First-principles data

Q: What does RPBE give for interstitial C at the NiAl(110)/N-terminated wurtzite AlN(000-1) coincidence interface (interfacial solute density of one atom per 0.93 nm², 8:11 surface cells in coincidence at 12.4°, AlN side strained by 3.7% and -2.7%) (remark: not checked against measurements; an idealized interface, with no sites tried inside the AlN)?
A: The interstitial segregation energy from bulk NiAl at the lowest-energy segregation site (negative if exothermic) is -1.62 eV.